First-principles data

[ωB97M-V/SMD//B3LYP-D4 with no outer waters] [Co(C₇H₃NO₄)(H₂O)₃](aq), distorted octahedral, quartet, ligand bound by 2 carboxyl O and 1 ring N; ligand, in any protonation state: dipicolinate: HOMO energy = -9.479 eV, LUMO energy (may be a diffuse state) = 0.285 eV, continuum solvation energy = -227.5 kJ/mol, dipole moment = 7.79 D
[ωB97M-V/SMD//B3LYP-D4 with no outer waters] aqueous [Pd(C2H8N2)(OH)(H2O)]⁺, square planar, singlet, ligand bound by 2 amine N; ligand, in any protonation state: ethylenediamine: HOMO energy = -9.549 eV, LUMO energy (may be a diffuse state) = 0.464 eV, continuum solvation energy = -317.2 kJ/mol, dipole moment (about the center of mass) = 9.31 D
[ωB97M-V/SMD//B3LYP-D4 with no outer waters] [Cu(NO₃)₃]2- (solvent: water), distorted trigonal planar, singlet, ligand bound by 3 O; ligand, in any protonation state: nitrate: HOMO energy = -8.357 eV, LUMO energy (may be a diffuse state) = 0.821 eV, continuum solvation energy = -647.3 kJ/mol, dipole moment (about the center of mass) = 2.88 D
[ωB97M-V/SMD//B3LYP-D4 with no outer waters] aqueous [Sr(C₆H₅O₂)(H₂O)₇]⁺ ion, square antiprismatic, singlet, ligand bound by 1 phenolic O, protonated at phenolic O; ligand, in any protonation state: catecholate: HOMO energy = -7.674 eV, LUMO energy (may be a diffuse state) = 0.370 eV, continuum solvation energy = -362.0 kJ/mol, dipole moment (about the center of mass) = 17.09 D
[ωB97M-V/SMD//B3LYP-D4 with no outer waters] aqueous [VO(C₆H₅O₂)₂(H₂O)₂]⁺ ion, distorted octahedral, singlet, ligand bound by 2 phenolic O and 1 phenolic OH, protonated at coordinated phenolic O and phenolic O; ligand, in any protonation state: catecholate: HOMO energy = -8.577 eV, LUMO energy (may be a diffuse state) = -1.554 eV, continuum solvation energy = -306.3 kJ/mol, dipole moment (about the center of mass) = 13.38 D
[ωB97M-V/SMD//B3LYP-D4 with no outer waters] [Ru(SO₄)₂(OH)(H₂O)₃]2- (solvent: water), octahedral, doublet, ligand bound by 2 sulfuryl O; ligand, in any protonation state: sulfate: HOMO energy = -8.850 eV, LUMO energy (may be a diffuse state) = -0.178 eV, continuum solvation energy = -803.5 kJ/mol, dipole moment (about the center of mass) = 15.54 D